- KZnSb (P-6m2), (11-20) surface, 6.7 Å film: HSE06 ionisation energy 4.1 eV
- SrBa₂Sb₂(10-11) surface (#164), 12.3 Å thick: PBEsol ionisation energy 2.8 eV
- Ag2HfCl6 (P-31m), sheet, 2 layers: optB88-vdW ionisation energy 7.2 eV
- BiSBr (#11), 2D sheet, 1-layer: TASK ionisation energy 6.9 eV